Crystal & System & Method & Remark & Result \\
\hline
biaxially strained (−3.0%) clean Ge(001)-(2×1) & neutral P atom on Ge's site, surface supercell of 1.20 nm² & RPBE//r²SCAN+rVV10 & r2SCAN+rVV10 missed its lab check & E_seg(9→1), top layer, negative = favourable -1.23 eV; second-layer (first subsurface layer) segregation energy, referenced to the ninth layer, negative if favourable -0.47 eV; segregation energy from the ninth to the third atomic layer (between the dimer rows), negative if favourable -0.10 eV; E_seg, 9th → 3rd layer, under a dimer row (negative if favorable) -0.53 eV; fourth-layer segregation energy between the dimer rows, referenced to the ninth layer, negative if favourable -0.12 eV; ΔE_seg (L9 → L4, sub-dimer-row site), <0 favourable -0.42 eV \\
hydrogen-passivated silicon (001) surface with 2×1 periodicity & neutral C atom on Si's site, surface supercell of 2.36 nm² & HSE06-D3(BJ)//r²SCAN+rVV10 & r2SCAN+rVV10 missed its lab check & E_seg(9→1), top layer, negative = favourable -1.01 eV; second-layer (first subsurface layer) segregation energy, referenced to the ninth layer, negative if favourable -0.51 eV; segregation energy from the ninth to the third atomic layer (between the dimer rows), negative if favourable 0.44 eV; E_seg, 9th → 3rd layer, under a dimer row (negative if favorable) -0.62 eV; fourth-layer segregation energy between the dimer rows, referenced to the ninth layer, negative if favourable 0.29 eV; ΔE_seg (L9 → L4, sub-dimer-row site), <0 favourable -0.46 eV \\
hydrogen-terminated Si(001)-2×1 surface with an in-plane strain of −3.0% & neutral Pb atom on Si's site, simulation cell of area 2.22 nm² & RPBE//r²SCAN+rVV10 & r2SCAN+rVV10 missed its lab check & segregation energy from the ninth atomic layer to the top atomic layer (negative if favourable) -0.35 eV; segregation energy from the ninth atomic layer to the second atomic layer (negative if favourable) -0.29 eV; segregation energy from the ninth atomic layer to the third atomic layer (between the dimer rows) (negative if favourable) -0.28 eV; segregation energy from the ninth atomic layer to the third atomic layer (under a dimer row) (negative if favourable) -0.03 eV; segregation energy from the ninth atomic layer to the fourth atomic layer (between the dimer rows) (negative if favourable) -0.26 eV; segregation energy from the ninth atomic layer to the fourth atomic layer (under a dimer row) (negative if favourable) 0.15 eV \\
biaxially strained (−3.0%) clean Ge(001)-(2×1) & neutral B atom on Ge's site, surface supercell of 1.20 nm² & RPBE//r²SCAN+rVV10 & r2SCAN+rVV10 missed its lab check & E_seg(9→1), top layer, negative = favourable 0.65 eV; second-layer (first subsurface layer) segregation energy, referenced to the ninth layer, negative if favourable 0.25 eV; segregation energy from the ninth to the third atomic layer (between the dimer rows), negative if favourable 0.22 eV; E_seg, 9th → 3rd layer, under a dimer row (negative if favorable) 0.02 eV; fourth-layer segregation energy between the dimer rows, referenced to the ninth layer, negative if favourable 0.17 eV; ΔE_seg (L9 → L4, sub-dimer-row site), <0 favourable -0.17 eV \\